DFT results

NiAs-type MgTe (No. 194), +1% biaxial strain in the (0001) plane by DFT-r2SCAN → lowest optical phonon at the zone centre (negative if imaginary) 91.73 cm⁻¹, mean electronic relative permittivity 7.598, long-wavelength refractive index (mean over directions) 2.756, birefringence (extraordinary less ordinary index) 0.001